First-principles data

## hydroxylated (101) face of α-cristobalite SiO₂ with 4.9 OH nm⁻² present as single silanols, band of the symmetric C-H stretch of CH3 bonded to Si (3 modes per cell) at the reacting site before the step O-SiMe3* + AlMe2(OiPr) → O-AlMe(OiPr)* + SiMe4 (earlier: SiMe3(NMe2) binds at O-H and loses NMe2 as HNMe2), 1.6 nm² cell
r2SCAN+rVV10 results
⟨d⟩ of the stretching bonds: 1.095 Å
axial component of the bond's Cartesian interatomic force constant: 30.0 eV/Å²